rev-vdW-DF2 gives a single zinc solute atom on a substitutional site 3.7 Å below the (100) surface of rhodium a height of Zn above the clean surface's top atoms of -3.75 Å, a displacement of Zn from the lattice site of 0.02 Å, a distance from Zn to the nearest Rh of 2.70 Å, a Bader charge of Zn of 0.44 e and a largest displacement of a host atom of 0.02 Å. r²SCAN ΔSCF predicts that an O atom (neighbours Zn at 1.89 Å (which has 5 O), Zn at 1.95 Å (3 O), In at 2.05 Å (6 O); 2.84 Å from the defect) at an O vacancy holding two H (charge 0; as two H on metals; the missing O was bonded to 3 In and 1 Zn; nearest metals In at 2.1 Å, In at 2.3 Å, Zn at 2.3 Å, In at 2.4 Å and Zn at 2.9 Å) in InGaZnO4 (amorphous) (remark: not checked against measurements; a learned potential made the glass; includes a lasting rearrangement of the glass) has a core-level O 1s binding-energy shift (relative to its element's mean in the defect-free film) of -0.56 eV. r²SCAN gives the vacancy–Mg complex (V_N–Mg_Ga) in gallium mononitride (in its lowest form at each charge) (remark: its two charges lie on unlike sites or axes; not checked against measurements) a transition level above valence band (+2/0) of 0.23 eV, a pressure coefficient of the transition level's height above the valence band (+2/0) of -37 meV/GPa and a pressure coefficient of the transition level's depth below the conduction band (+2/0) of 73 meV/GPa. r²SCAN ΔSCF on r²SCAN+rVV10 geometries gives a surface N atom (bonded to 4 Si; 1.9 Å below the surface's top heavy atom; one of 3 alike) of bare β-Si3N4(10-10) (remark: its lab check passed, but had no case like this) a core-level N 1s binding energy (from the vacuum level, calibrated to one measured line) of 404.13 eV.